{"compound": "Ni2PtRu3", "space_group": "P3m1", "method": "r²SCAN", "elastic constant C13 [GPa]": 174.4, "elastic constant C33 [GPa]": 395.5, "elastic constant C44 [GPa]": 93.17, "largest spin moment on one atom [μB]": 0.988, "Poisson's ratio (Hill average)": 0.307, "longitudinal speed of sound in a polycrystal [km/s]": 5.690}
{"compound": "AuPSr2", "space_group": "R-3m", "method": "GGA-PBEsol", "elastic constant C13 [GPa]": 28.19, "elastic constant C33 [GPa]": 35.54, "elastic constant C44 [GPa]": 27.28, "Poisson's ratio (Hill average)": 0.272, "longitudinal speed of sound in a polycrystal [km/s]": 3.286, "transverse speed of sound in a polycrystal [km/s]": 1.840}
{"compound": "YRuAl", "space_group": "P-6m2", "method": "GGA-PBEsol", "elastic constant C13 [GPa]": 66.86, "elastic constant C33 [GPa]": 120.0, "elastic constant C44 [GPa]": 37.75, "Drude plasma energy (mean over directions) [eV]": 4.951, "Drude plasma energy (in the basal plane) [eV]": 5.546, "Drude plasma energy (along c) [eV]": 3.469}
{"compound": "MgS2Te2Zn3", "space_group": "R3m", "method": "GGA-PBEsol", "elastic constant C13 [GPa]": 33.31, "elastic constant C33 [GPa]": 109.6, "elastic constant C44 [GPa]": 13.38, "Poisson's ratio (Hill average)": 0.333, "longitudinal speed of sound in a polycrystal [km/s]": 4.205, "transverse speed of sound in a polycrystal [km/s]": 2.104}
{"compound": "ordered In0.8Ga0.2P", "space_group": "R3m", "method": "GGA-PBEsol", "elastic constant C13 [GPa]": 39.12, "elastic constant C33 [GPa]": 133.8, "elastic constant C44 [GPa]": 30.47, "Poisson's ratio (Hill average)": 0.285, "Vickers hardness (empirical estimate) [GPa]": 5.216, "longitudinal speed of sound in a polycrystal [km/s]": 4.966}
{"compound": "Hf2InPd", "space_group": "P4/mmm", "method": "HSE06", "elastic constant C13 [GPa]": 103.2, "elastic constant C33 [GPa]": 175.8, "elastic constant C44 [GPa]": 56.75, "Poisson's ratio (Hill average)": 0.356, "longitudinal speed of sound in a polycrystal [km/s]": 3.749, "transverse speed of sound in a polycrystal [km/s]": 1.771}
{"compound": "AsInO3", "space_group": "R3m", "method": "GGA-PBEsol", "elastic constant C13 [GPa]": 47.66, "elastic constant C33 [GPa]": 90.19, "elastic constant C44 [GPa]": 15.05, "Poisson's ratio (Hill average)": 0.373, "longitudinal speed of sound in a polycrystal [km/s]": 4.721, "transverse speed of sound in a polycrystal [km/s]": 2.123}
{"compound": "Al4As4CdS", "space_group": "R3m", "method": "GGA-PBEsol", "elastic constant C13 [GPa]": 39.50, "elastic constant C33 [GPa]": 134.3, "elastic constant C44 [GPa]": 29.49, "Poisson's ratio (Hill average)": 0.288, "longitudinal speed of sound in a polycrystal [km/s]": 5.403, "transverse speed of sound in a polycrystal [km/s]": 2.947}